Simulation summary

rhombohedral BiSbTe3 (No. 160) by PBE+D3(BJ) -> volume 33 Å³/atom
hexagonal CdTe(10-10) slab, 4.0 Å thick film by WC -> electron affinity 3.4 eV [experiment: CdTe (cubic, F-43m): electron affinity 4.28 eV]
Bi2S5Sb2Se, sheet by DFT-PBE -> mean distance to the nearest neighbour 2.764 Å, height between the outermost atoms 6.735 Å, lattice constant a 4.015 Å, lattice constant b 6.955 Å, mean distance from S to its 3 nearest neighbours 2.766 Å
rhombohedral LiO3Sb(11-20) slab (No. 148), 7.8 Å thick film by DFT-PBEsol -> ionization potential 7.3 eV
monoclinic AlAs6In5(010) slab (No. 8), 12.7 Å thick film by RPBE -> ionization potential 4.8 eV
trigonal Al3Ga2In3N8 (No. 156), Cd on the Ga site (CdGa) (site 2 of 2), 1 in every 6 substituted by DFT-r2SCAN -> lattice constant a 3.298 Å, lattice constant c 21.61 Å, mean distance from the doped site to its 4 nearest neighbours 2.222 Å, change in volume per atom 1.343 %
monoclinic Ge5Si (No. 8), Ga on the Si site (GaSi), biaxial ε∥ = +1.5% in (11-20) ({110} in cubic indices), 25% Ga by DFT-PBE -> lattice constant a 7.104 Å, lattice constant b 4.019 Å, lattice constant c 10.03 Å, mean distance from the doped site to its 4 nearest neighbours 2.490 Å, change in volume per atom 0.055 %
orthorhombic Al2As3Ga(010) slab (No. 44), 18.3 Å thick film by RPBE -> electron affinity 3.9 eV
orthorhombic Bi4BrCl3O4 (No. 38), sheet, 2-layer-thick film by optB88-vdW -> calculated smallest direct gap 2.422 eV
δ′-NbN (P63/mmc), C substituting for N, 1 in 18 by DFT (LDA) (remark: doubtful: it includes the strain energy of another functional's geometry) -> substitution energy 2.2 eV
monoclinic Nb2P2SSe (No. 5) by DFT-PBEsol (remark: doubtful: the average over energy may be far from the value at the Fermi level itself, and can even change the other way) -> density of states within about 0.4 eV of the Fermi level 0.505 states/eV per atom
Pb3SnI8 (P2/m), sheet, 2 layers by PBE+D3 -> electron affinity 3.9 eV
hexagonal Al6NiRu (No. 187) by PET-OMat-S (machine-learned potential) -> volume 15 Å³/atom
cubic BGa3P4 (No. 215) by DFT-PBEsol (remark: doubtful) -> static dielectric constant 13
tetragonal Cd2MgSTe2 (No. 119), neutral Cd vacancy defect (VCd), 30-atom cell, chemical potentials of the pure elements by DFT-PBE -> formation energy 2.7 eV
orthorhombic Cs2PdPt2Se4(110) slab (No. 69), 8.6 Å thick film by DFT-PBEsol -> surface energy 0.8 J/m2